| compound | symmetry | functional | remark | result |
|---|---|---|---|---|
| AgSn<sub>2</sub>GeAs<sub>4</sub> | I-42m, #121 | r²SCAN+rVV10 | metallic, and in good metals electrons carry most of the heat | Pugh ratio (K/G) 7.18; speed of sound (longitudinal) 3.45 km s⁻¹; shear sound velocity 1.18 km s⁻¹; average sound speed v<sub>avg</sub> 1.34 km s⁻¹; T<sub>Debye</sub> 134 K; glass limit of κ<sub>lat</sub> 0.36 W/m·K |
| HfNiB<sub>4</sub> | Pbam, #55 | r2SCAN | - | density of states at the Fermi energy including spin-orbit interaction 0.30 per eV per atom; cohesive energy with SOC 6.46 eV atom⁻¹ |